Computed values

formula	case	functional	remark	quadrupole coupling C_Q of ¹⁷O [MHz]
a-InGaZnO4 (low density, 5.53 g/cc)	O atom (bonded to 4 In; 3.71 Å from the defect) at an O vacancy (charge +2; the missing O was bonded to 2 In and 1 Zn; nearest metals In at 2.2 Å, In at 2.4 Å, Zn at 2.6 Å, Zn at 3.7 Å and Zn at 3.7 Å)	LAK on r²SCAN geometries	such values missed their lab check; a learned potential made the glass	2.58